[r2SCAN+rVV10] intermetallic Lu3Pd5 (Cmcm), (113)-oriented surface: vacuum work function = 3.78 eV
[r²SCAN] intermetallic Cu3Sn (P63/mmc), (30-31)-oriented surface: vacuum work function = 4.55 eV
[r²SCAN] MoSi2 (molybdenum silicide) (Pnma), (101)-oriented surface: vacuum work function = 4.51 eV; vs expt.: MoSi2 (I4/mmm): work function = 4.73 eV
[r2SCAN+rVV10] Ta3MoS6 (tantalum molybdenum sulfide) (P63/mcm), (0001)-oriented surface: vacuum work function = 4.03 eV
[r²SCAN] intermetallic YHf2Re6 (Cmcm), (101)-oriented surface: vacuum work function = 3.99 eV
[r²SCAN] Ti2VB8 (titanium vanadium boride) (C2/m), (001)-oriented surface: vacuum work function = 6.40 eV
[r²SCAN] Ni2ZnSi (nickel zinc silicide) (Fm-3m), (110)-oriented surface, without spin polarization: vacuum work function = 4.90 eV
[r²SCAN] Sc2Pd6B (R-3m), (0001) surface: vacuum work function = 4.62 eV
[r²SCAN] Y3Pt4Al7 (C2/m), (001) surface: vacuum work function = 4.11 eV
[r2SCAN+rVV10] LiSn2Te3 (lithium tin telluride) (P-3m1), (01-11)-oriented surface: vacuum work function = 4.71 eV
[PBEsol] Pd4LaBaGeSi3 (P4/nmm), (106)-oriented surface: vacuum work function = 3.67 eV
[r²SCAN] Y2OsIr3 (R-3m), (01-15) surface: vacuum work function = 3.81 eV
[r²SCAN] NbW2B (niobium tungsten boride) (Pmmn), (111)-oriented surface: vacuum work function = 4.61 eV
[r²SCAN] Ta2ReGe (tantalum rhenium germanide) (P4/nmm), (001)-oriented surface: vacuum work function = 4.46 eV
[r²SCAN] intermetallic MoGaAl (Cmcm), (131)-oriented surface: vacuum work function = 4.50 eV
[r2SCAN+rVV10] Th2GeC (R-3m), (10-17)-oriented surface: vacuum work function = 3.14 eV
[r²SCAN] MgCuZn (Imma), (211) surface: vacuum work function = 4.14 eV
[r²SCAN] Ta3VN4 (tantalum vanadium nitride) (P-6m2), (11-20)-oriented surface: vacuum work function = 4.69 eV
[r²SCAN] intermetallic VMo (Pm-3m), (310)-oriented surface: vacuum work function = 3.86 eV
[r²SCAN] ZrGeSi (Cmcm), (021) surface: vacuum work function = 4.71 eV
[r²SCAN] Y3Co8Ge (yttrium cobalt germanide) (P63/mmc), (10-10)-oriented surface: vacuum work function = 3.15 eV
[r²SCAN] Hf4GaGe (I422), (332) surface: vacuum work function = 4.17 eV
[r2SCAN+rVV10] intermetallic CoBi3 (P21/c), (010)-oriented surface: vacuum work function = 3.98 eV
[r²SCAN] CaRh3Ge2 (calcium rhodium germanide) (Imma), (101)-oriented surface: vacuum work function = 4.48 eV
[r²SCAN] Mo2N (molybdenum nitride) (P63/mmc), (0001)-oriented surface: vacuum work function = 5.57 eV; vs expt.: Mo2N (phase not stated): work function = 5.33 eV
[r²SCAN] intermetallic Cu2Al (P6122), (11-20)-oriented surface: vacuum work function = 4.55 eV
[r²SCAN] Ti5N2 (titanium nitride) (C2/c), (31-1)-oriented surface: vacuum work function = 3.05 eV
[r²SCAN] Th3La2Ge3C (P63/mcm), (0001)-oriented surface: vacuum work function = 2.48 eV
[r²SCAN] LaY2B6 (R-3m), (10-11) surface: vacuum work function = 2.44 eV
[r²SCAN] Cu17SiP9 (I-4m2), (100)-oriented surface: vacuum work function = 4.76 eV
[r²SCAN] intermetallic V6Cu7Al (C2/m), (001)-oriented surface: vacuum work function = 4.25 eV
[r²SCAN] intermetallic CaMgPd (Pnma), (210)-oriented surface: vacuum work function = 3.31 eV